First-principles data

compound; symmetry; case; theory; remark; result
encounter complex in the gas-phase protolytic reaction of In(CH3)3 with N2H4 yielding In(NH2NH)(CH3)2 and CH4; -; spin singlet; ωB97X-D3(BJ); -; "In-C distance (bond that the reaction breaks) 2.17 Å; In-C Mayer bond order (bond that the reaction breaks) 1.01; H-N distance (bond that the reaction breaks) 1.01 Å; H-N Mayer bond order (bond that the reaction breaks) 0.98; In-N distance (bond that the reaction forms) 2.41 Å; In-N Mayer bond order (bond that the reaction forms) 0.26"
clean (110) facet of Mo; -; "reaction Mo(NtBu)2(NMe2)2 → Mo(NtBu)2(NMe2)* + NMe2* (Mo(NtBu)2(NMe2)2 = bis(tert-butylimido)bis(dimethylamido)molybdenum) at a full inhibitor layer of pyridine (bound by pyridine → C5H4N* + ½ H2; 4.6 per nm²), less one molecule per cell,, 1.54 nm² supercell, gas pressure 10 Pa"; transition-state theory on rev-vdW-DF2//r2SCAN+rVV10; "not checked against measurements; from a constrained structure, not a true saddle; its electronic state is in doubt; the top may be a constrained point on the way into the layer; with estimated vibrations"; "Arrhenius activation energy of the reaction from the adsorbed state (250 °C) 2.30 eV; log10 of the rate constant of the reaction from the adsorbed state in s⁻¹ (250 °C) -12.7"
clean (0001) facet of Ru; -; "tetrakis(dimethylamido)hafnium adsorbed on a full inhibitor layer of hexafluoroacetylacetone (enol) (bound by Hhfac → C5HO2F6* + ½ H2; 2.5 per nm²), surface cell area 1.57 nm²"; r2SCAN+rVV10; not checked against measurements; molecular adsorption energy (negative if bound) -0.87 eV
a single C adatom on monolayer MoS2; -; -; r2SCAN+rVV10; -; "distance to the nearest S atom (at the easiest hop's saddle) 1.63 Å; height above the clean surface's outermost atom (at the easiest hop's saddle) 1.23 Å; Bader charge (at the easiest hop's saddle) -0.27 e; magnitude of its Hirshfeld spin moment (at the easiest hop's saddle) 0.00 μB"
rock-salt tantalum carbide; -; substitutional Si on the C site; RPBE; not checked against measurements; isotropic principal value of the elastic dipole (positive if it expands the crystal) 22.2 eV
the gas-phase dissociative ionization e⁻ + RhCp(CO)(CNMe) → Rh(CO)(CNMe) + Cp⁺ + 2 e⁻; -; CNMe: methyl isocyanide; B2GP-PLYP-D3(BJ)//ωB97X-D3(BJ); not checked against measurements; thermochemical threshold energy at 0 K 12.02 eV
formation of neutral [Ge(OH)4] plus H2O and H⁺ from the [Ge(OH)3(H2O)2]⁺ cation in water; -; -; r2SCAN-D4/SMD//B3LYP-D4 with 12 explicit outer waters; "the same calculation in ωB97M-V/SMD missed its lab check; the method's mean absolute error on like measurements is 2.6 log units"; pKa at 25 °C -0.9
hafnon (hafnium silicate); -; interstitial B atom; DD-RSH-CAM; -; "distance from the B atom to its nearest neighbour, O (charge +3) 1.46 Å; distance from the B atom to its nearest neighbour, O (charge +1) 1.39 Å; distance from the B atom to its nearest neighbour, O (charge -1) 1.33 Å; distance from the B atom to its nearest neighbour, O (charge -2) 1.42 Å; distance from the B atom to its nearest neighbour, O (charge -3) 1.45 Å"
Si(111):H (1 H per top Si); -; etch step (*Si)GeCl3 + HCl(g) → *SiH + GeCl4(g) (HCl breaking the last Ge-Si back bond), cell area 1.15 nm²; HSE06-D3(BJ)//r2SCAN+rVV10; r2SCAN+rVV10 missed its lab check on barriers; "activation barrier (from the adsorbed state) 2.56 eV; transition-state energy (relative to the separated reactants) 2.30 eV; reverse barrier (from the adsorbed products) 2.27 eV; overall barrier (largest rise from any state to a later one, desorption included) 2.56 eV"
dissociation of adsorbed SiBr2I into SiBr2* and I* on Si-terminated NbSi2(10-12); -; -; RPBE//rev-vdW-DF2; -; activation barrier from the adsorbed reactant 0.09 eV
gas-phase dissociative electron attachment e⁻ + ZnMe(GeH3) → ZnMe + GeH3⁻; -; -; B2GP-PLYP-D3(BJ)//ωB97X-D3(BJ); not checked against measurements; thermochemical threshold energy at 0 K 1.39 eV
Ta adatom on the Si-terminated Ta2Si(211) surface (CuAl2 structure); -; outermost atoms shifted to the lowest-energy configuration found without enlarging the as-cut cell; DFT (PBEsol); "the same calculation in r2SCAN missed its lab check on pure metals' adatoms; this form of the face wouldn't be stable in equilibrium"; "migration barrier (along [-111]) 1.48 eV; activation energy of diffusion, formation plus migration (along [-111], stoichiometric crystal at 300 °C) 2.19 eV; migration barrier counted from the lowest metastable state on its path (along [-111]) 1.19 eV"
low-density amorphous InGaZnO4 (4.75 g/cm³); -; "Ga atom (with a share of the trapped electrons; neighbours O at 1.83, 1.88 and 1.88 Å; nearest metal In at 2.74 Å; 6.31 Å from the defect) at interstitial H (charge -1; as a hydroxyl; nearest metals In at 2.7 Å, In at 2.8 Å, In at 2.8 Å, Ga at 2.8 Å and Ga at 2.9 Å)"; r2SCAN meta-GGA; "not checked against measurements; a learned potential made the glass; it may ionize in a larger cell; metals trap two of the electrons, and in HSE06 such forms are almost never as stable as charge +1; includes a lasting rearrangement of the glass; without the cell's charged background, about 0.2 eV higher per unit of positive charge; with the core hole its sign may differ"; "initial-state Ga 1s binding-energy shift (relative to its element's mean in the defect-free film) 0.05 eV; initial-state Ga 1s binding-energy shift (relative to the same atom without the defect) -0.19 eV"
a-In–Ga–Zn–O with cation ratio In:Ga:Zn = 2:3:1; -; "In atom (with a share of the trapped electrons; neighbours O at 2.14, 2.18, 2.26 and 2.56 Å; nearest metal Ga at 2.63 Å; 1.39 Å from the defect) at an O vacancy (charge 0; the missing O was bonded to 1 In and 2 Ga; nearest metals In at 1.4 Å, Ga at 2.0 Å, Ga at 2.5 Å, Zn at 3.5 Å and Ga at 3.5 Å)"; r2SCAN ΔSCF; "not checked against measurements; a learned potential made the glass"; core-level In 3d binding-energy shift (relative to its element's mean in the defect-free film) -0.58 eV
dissociation of adsorbed (CH3)3CNH2 into (CH3)3CNH* and H* on Si-terminated TaSi2(10-12); -; -; rev-vdW-DF2; this method missed its lab check; "activation barrier from the adsorbed reactant 0.96 eV; energy of the transition state relative to the gas-phase reactant -0.20 eV"
amorphous In-Ga oxide (In:Ga = 3:1); -; "O atom (bonded to 3 In and 1 Ga; 3.04 Å from the defect) at interstitial H (charge +1; as a hydroxyl; nearest metals In at 2.5 Å, In at 2.6 Å, In at 2.8 Å, In at 2.9 Å and In at 2.9 Å)"; r2SCAN meta-GGA; "not checked against measurements; a learned potential made the glass; without the cell's charged background, about 0.2 eV higher per unit of positive charge; with the core hole its sign may differ"; "initial-state O 1s binding-energy shift (relative to its element's mean in the defect-free film) 0.20 eV; initial-state O 1s binding-energy shift (relative to the same atom without the defect) 0.06 eV"
gas-phase dissociative electron attachment e⁻ + Mo(C4H6)(CO)2 → Mo(CO)2⁻ + 1,3-C4H6; -; ligand: butadiene; r2SCAN-D4//ωB97X-D3(BJ); not checked against measurements; thermochemical threshold energy at 0 K 1.62 eV
gas-phase reaction Cu(OiPr) → Cu(OH) + propene; -; -; transition-state theory on PBE0-D3(BJ)//ωB97M-V; not checked against measurements; "log10 of the high-pressure rate constant in s⁻¹ (200 °C) -9.8; log10 of the high-pressure rate constant in s⁻¹ (300 °C) -5.6; log10 of the high-pressure rate constant in s⁻¹ (400 °C) -2.7"
the gas-phase abstraction Pt(CH3)2(CO)2 + H → Pt(CH2)(CH3)(CO)2 + H2; -; -; transition-state theory with Eckart tunneling on r2SCAN-D4//ωB97X-D3(BJ); not checked against measurements; "log10 of the rate constant in cm³ molecule⁻¹ s⁻¹ (100 °C, high-pressure limit) -11.0; log10 of the rate constant in cm³ molecule⁻¹ s⁻¹ (200 °C, high-pressure limit) -10.9; log10 of the rate constant in cm³ molecule⁻¹ s⁻¹ (300 °C, high-pressure limit) -10.8; log10 of the rate constant in cm³ molecule⁻¹ s⁻¹ (400 °C, high-pressure limit) -10.8"
the gas-phase dissociative electron attachment e⁻ + Hf(NMe2)(OH)2 → Hf(NMe2)(OH) + OH⁻; -; -; CCSD(T)//ωB97X-D3(BJ); not checked against measurements; thermochemical threshold energy at 0 K 3.61 eV
Pca2_1 HfO2:La with 6.25% La on the cation sublattice and 1.56% compensating plus 1.56% uncompensated V_O on the O sublattice; -; no applied stress, random alloy modelled by one Hf30La2O62 SQS, single-domain, axis convention: 1 the longest axis, 3 parallel to P on the fluorite-referenced branch; r2SCAN meta-GGA; not checked against measurements; "piezoelectric constant d33 -2.1 pm/V; piezoelectric constant d31 -4.1 pm/V; piezoelectric constant d32 -2.2 pm/V; piezoelectric constant d15 -4.5 pm/V; piezoelectric constant d24 5.9 pm/V; piezoelectric constant d33,f of a clamped film (along c) -3.93 pm/V"
gas-phase dissociative ionization e⁻ + ZrCl4(PMe3) → ZrCl3(PMe3) + Cl⁺ + 2 e⁻; -; -; B2GP-PLYP-D3(BJ)//ωB97X-D3(BJ); not checked against measurements; thermochemical threshold energy at 0 K 17.64 eV
bare WC(0001), ending in W; -; etch step CH3F(g) → CH2 (on 3 W) + F (on 1 W) + H (on 3 W) (CH3F breaking its C-F bond), 0.88 nm² supercell; transition-state theory on RPBE//r2SCAN+rVV10; "not checked against measurements; the saddle may be that of another motion"; "log10 of the rate of crossing the barrier in s⁻¹ (from the gas at 1 Torr, per free site, 25 °C) -15.5; log10 of the rate of crossing the barrier in s⁻¹ (from the gas at 1 Torr, per free site, 250 °C) -8.0; log10 of the rate of crossing the barrier in s⁻¹ (from the gas at 1 Torr, per free site, 600 °C) -3.8"
gaseous BMe(NH2)2; -; name: diamino(methyl)borane; ωB97X-D3(BJ); -; "Hirshfeld charge on the B atom 0.18 e; Hirshfeld charge on the methyl ligand -0.09 e; Hirshfeld charge on each amido ligand -0.04 e"
bare W(110); -; "reaction Hf(NMe2)4 → Hf(NMe2)3* + NMe2* (Hf(NMe2)4 = tetrakis(dimethylamido)hafnium) at a full inhibitor layer of HCOOH (bound by HCOOH → CHO2* + ½ H2; 7.4 per nm²), less one molecule per cell,, 1.48 nm² cell"; r2SCAN+rVV10; "not checked against measurements; the inhibitors move aside, over an unknown barrier"; "transition-state energy (relative to the separated reactants) 0.70 eV; activation barrier (from the adsorbed state) 1.65 eV; shift of the transition-state energy by the inhibitor (inhibited less uninhibited surface, each at its best site) 4.28 eV; reaction energy (from the separated reactants to the adsorbed products) -0.11 eV"
isolated neutral K–Kr diatomic system; -; lowest state found, E_int/V_nn, with V_nn the nuclear repulsion energy; scalar-relativistic r2SCAN; not checked against measurements; "screening function (0.6 Å apart) 0.0446; screening function (0.7 Å apart) 0.0326; screening function (0.8 Å apart) 0.0247; screening function (0.9 Å apart) 0.0188; screening function (1 Å apart) 0.0141; screening function (1.1 Å apart) 0.0107"
hydroxylated monoclinic ZrO2(-111), with 4.5 bridging OH per nm²; -; C atom (bonded to 2 C and N) of intact adsorbed aniline, coverage 0.75 per nm²; r2SCAN on r2SCAN+rVV10 geometries; a bond of the surface opens; "Bader charge of C (ground state) 0.24 e; Bader charge of C (with the core hole, counting its charge) -0.85 e; adsorbate's gain of Bader electrons with the core hole (which overstates the charge transfer) 0.15"
niobium; Im-3m, #229; O–vacancy complex, O coordinated by 5 Nb; r2SCAN meta-GGA; rough, from a coarse k-mesh; relaxation volume -3.8 Å³
a-Al2O3 between two TiN(001) contacts (5.2 extra O/nm²); -; "Ti atom (bonded to 2 O at 1.87 to 2.19 Å and 4 N at 2.05 to 2.21 Å; bonded to the added O; in the electrode's outer plane) at O on N's site (in the electrode's outer plane) in a stack"; LAK ΔSCF on r2SCAN geometries; "atoms' shifts narrowly missed their lab check; one small model of the interface; the stack has a lower, rebuilt form"; core-level Ti 2p binding-energy shift (relative to the same atom without the defect) 0.00 eV
OH-terminated amorphous HfO2 (6.7 OH nm⁻²); -; "reaction O-H* + Ru(tmm)(CO)3 → O-Ru(CO)3(tmm·H)* (Ru(tmm)(CO)3 = tricarbonyl(trimethylenemethane)ruthenium) at a full inhibitor layer of bis(dimethylamino)dimethylsilane (bound by SiMe2(NMe2)2 + H* → SiC4H12N* + C2H7N; 1.7 per nm²), 1.19 nm² supercell, gas pressure 10 Pa"; transition-state theory on optB88-vdW//r2SCAN+rVV10; "not checked against measurements; one patch of a glass that a learned potential made; with estimated vibrations"; log10 of the rate constant of the reaction from the adsorbed state in s⁻¹ (250 °C) -8.3
clean Co(0001) single-crystal surface; -; ordered monolayer of the sulfonic acid C18H38O3S (R-SO3H → RSO3* + ½ H2, R = octadecyl); r2SCAN+rVV10 on rev-vdW-DF2 geometries; this kind of calculation missed its lab check; packing density with the lowest energy per molecule (out of 3.17, 3.81 and 4.76) 4.76 molecules/nm²
the gas-phase dissociative ionization e⁻ + Ru(Me-amd) → Ru + Me-amd⁺ (rearranged) + 2 e⁻; -; Me-amd: N,N'-dimethylacetamidinato; r2SCAN-D4//ωB97X-D3(BJ); "not checked against measurements; a ground state's spin is unsure; an atom's spin-orbit lowering may be too small"; thermochemical threshold energy at 0 K 10.96 eV